{"compound": "an uncharged 180° domain wall in an NbOI2-type monolayer of NbOFCl (F above, Cl below)", "system": "started within a pair of chains, two walls per 4 cells", "method": "r2SCAN+rVV10", "remark": "not checked against measurements; the wall may be at a saddle, and functionals differ widely", "wall energy (negative if stripes are preferred) [meV/Å]": -0.38, "wall width (from the steepest gradient between rows) [Å]": 2.8, "peak polar displacement between the walls as a share of the uniform layer's": 1.02}